DFT results

According to LDA, Bi2RuScO6 (space group P4/mmm) has a magnetization M of 0.0 μB/atom.